DFT results

PBEsol predicts that Mg3Y2Hf in P4/mmm has a resistivity at 300 K of 92.0 μΩ cm.
r2SCAN predicts that Sn$_{4}$AuCu$_{3}$Sb$_{4}$ in #215 has a calculated band gap of 0.00 eV.
SevenNet-l3i5+D3(BJ) (machine-learned potential) gives Ca$_{3}$BaSe$_{4}$ in #65 a formation energy of -2.05 eV/atom.
MACE-MPA-0 (machine-learned potential) predicts that NaAgTe in Cmme (remark: doubtful: it relaxed to a cell whose proportions differ from the given one's by over 8%; without LO-TO splitting) has a highest zone-center phonon of 205 cm-1.